Calculated properties

formula, space group, case, functional, remark, average outward displacement of the defect's nearest neighbors [Å], maximum host-atom displacement [Å]
HfTi3O8, "Immm, orthorhombic", "Hf_Ti^× center (site 2 of 2), simulation box of 36 atoms", PBE, -, 0.086, 0.121
Pd5CdAs, "P4/mmm, tetragonal", "Pd_As^× center, simulation box of 28 atoms", r²SCAN, -, 0.090, 0.090
beta-silicon nitride, -, "v_N^× center (site 2 of 2), simulation box of 28 atoms", r²SCAN, -, -0.099, 0.206
ScSb3Se4Te2, "Cm, monoclinic", "v_Se^× center (next to 3 Sb and 3 Sc), simulation box of 30 atoms", PBE+D3(BJ), -, 0.002, 0.334
rock-salt tin selenide, "Fm-3m, cubic", "v_Se^× center, simulation box of 32 atoms", PBEsol, -, -0.180, 0.420
FePtNi6, "P4/mmm, tetragonal", "v_Ni^× center (next to 4 Fe and 8 Ni), simulation box of 32 atoms", PBE, -, -0.028, 0.039
marcasite-type ruthenium diantimonide, -, "v_Sb^× center, simulation box of 24 atoms", PBE, -, 0.080, 0.305
InAl2P3, P3m1, "neutral P-on-In antisite, under -2.4% of biaxial strain in the (0001) plane ({111} on the underlying cubic axes), 24-atom cell", PBEsol, -, -0.067, 0.141
ZrTi3Si4, "Cmc21, orthorhombic", "v_Zr^× center, simulation box of 32 atoms", r²SCAN, -, -0.121, 0.169
MgFeF4, "Cmmm, orthorhombic", "v_Mg^× center, simulation box of 24 atoms", PBEsol, -, 0.209, 0.228
TaVN2, P-6m2, "neutral V vacancy, 36-atom cell", PBEsol, -, 0.117, 0.166
YSi2TaO8, "I-4m2, tetragonal", "v_Si^× center (site 1 of 2), simulation box of 36 atoms", PBEsol, -, -0.257, 0.522
BiSbSe3, "R3m, rhombohedral", "v_Sb^× center, simulation box of 35 atoms", PBE+D3(BJ), -, 0.042, 0.124
Mg3ZnO4, "Pm-3m, cubic", "v_O^× center (next to 4 Mg and 2 Zn), simulation box of 32 atoms", PBEsol, -, -0.034, 0.233
GeSi5N8, "Pm, monoclinic", "v_N^× center (site 1 of 8), simulation box of 28 atoms", PBE, -, -0.081, 0.199
MnTe, P63/mmc, "neutral Te vacancy, 32-atom cell", PBEsol, not the ground state, 0.097, 0.148
V6Ni16Si7 G-phase, -, "Va_Si^× center (site 2 of 2), simulation box of 29 atoms", PBE, -, -0.089, 0.102
BiSb3Te6, "Cm, monoclinic", "v_Te^× center (site 2 of 6), simulation box of 30 atoms", PBE, -, -0.139, 0.467
ZnCd2Se2Te, "P3m1, trigonal", "Zn_Te^× center, simulation box of 24 atoms", r²SCAN, -, 0.046, 0.443
Sn3GeO8, Immm, "neutral Sn vacancy (site 1 of 2), 24-atom cell", PBEsol, -, 0.043, 0.087
ordered chalcopyrite zinc tin phosphide, -, "Zn_Sn^× center, simulation box of 32 atoms", PBEsol, -, -0.140, 0.142
Na2Cu2TeO6, "C2/m, monoclinic", "Na_Cu^× center, simulation box of 33 atoms", PBEsol, -, 0.234, 0.299
Co3NiSi4, "R3, rhombohedral", "v_Si^× center (next to 6 Co, 1 Ni and 6 Si), simulation box of 32 atoms", PBE, -, -0.015, 0.123
InGa3Al2P6, "R3, rhombohedral", "v_Al^× center (site 1 of 2), simulation box of 24 atoms", PBEsol, -, -0.217, 0.246